Calculations on Zr$_2$Nb$_3$AlGeSi$_2$ (P4$_1$) with r2SCAN yield a ΔE$_f$ of -0.79 eV atom⁻¹. With r2SCAN, we obtain for BiTa3O9 (Pnma) a ΔE$_f$ of -2.77 eV atom⁻¹. With r²SCAN+rVV10, we obtain for CaAc2ZrTe6 (P21/c) a ΔE$_f$ of -1.63 eV atom⁻¹. Calculations on Co$_4$(HPO$_2$Cl)(H$_2$PO$_2$)$_3$Cl$_4$·4H$_2$O (P1) with r²SCAN+U+rVV10 yield a ΔE$_f$ of -1.18 eV atom⁻¹. With r2SCAN, we obtain for Y$_6$CrO$_{12}$ (R$\bar{3}$) a ΔE$_f$ of -3.37 eV atom⁻¹. Calculations on Sr2Nd2O5 (Cmcm) with r2SCAN yield a ΔE$_f$ of -3.30 eV atom⁻¹. With r2SCAN, we obtain for Ni8GaAl (P4/mmm) a ΔE$_f$ of -0.27 eV atom⁻¹. With r²SCAN+rVV10, we obtain for KPb$_5$ScO$_{12}$ (C2/m) a ΔE$_f$ of -1.46 eV atom⁻¹. Calculations on Ag$_{12}$GaIr$_{11}$S$_{24}$ (P$\bar{3}$m1) with r²SCANh yield a ΔE$_f$ of -0.47 eV atom⁻¹. With r²SCAN+rVV10, we obtain for Ga7P7H3Cl3 (Pmn21) a ΔE$_f$ of -0.60 eV atom⁻¹. Calculations on ordered Hf$_{1.5}$Zr$_{1.5}$Mo$_2$N$_3$S$_4$Br$_3$ (P3) with r2SCAN yield a ΔE$_f$ of -1.53 eV atom⁻¹. Calculations on Ir$_{16}$Ge$_{19}$B (P1) with r2SCAN yield a ΔE$_f$ of -0.32 eV atom⁻¹. With r2SCAN, we obtain for YbAgGa2 (Pnma) a ΔE$_f$ of -0.51 eV atom⁻¹. Calculations on CoPd$_2$ (P$\bar{3}$m1) with r2SCAN yield a ΔE$_f$ of 0.02 eV atom⁻¹. Calculations on Lu$_3$Au$_3$Sb$_4$ (P6$_3$mc) with r2SCAN yield a ΔE$_f$ of -0.71 eV atom⁻¹. With r²SCAN+rVV10, we obtain for AlWO$_3$(OH)$_3$ (P6$_3$) a ΔE$_f$ of -2.03 eV atom⁻¹. With HSE06, we obtain for CuAlF4 (P21/c) a ΔE$_f$ of -2.87 eV atom⁻¹. With r2SCAN, we obtain for CaGd2ThS6 (Pmn21) a ΔE$_f$ of -2.30 eV atom⁻¹. With r2SCAN, we obtain for KNaGa$_2$O(BO$_3$)$_2$ (P$\bar{3}$1c) a ΔE$_f$ of -2.33 eV atom⁻¹. With r2SCAN, we obtain for Zn7HfTaO4N5 (Cc) a ΔE$_f$ of -1.18 eV atom⁻¹. Calculations on Sc$_6$NbTe$_7$Br$_7$ (C2) with r²SCAN+D4 yield a ΔE$_f$ of -1.45 eV atom⁻¹. Calculations on Tb$_2$MgNi$_9$Ga$_3$B$_3$ (R$\bar{3}$m) with r2SCAN yield a ΔE$_f$ of -0.53 eV atom⁻¹. Calculations on Mn2AlN3 (P-3m1) with r²SCAN+rVV10 yield a ΔE$_f$ of -0.88 eV atom⁻¹. Calculations on InAlTiGeO$_6$ (C2) with r2SCAN yield a ΔE$_f$ of -2.41 eV atom⁻¹.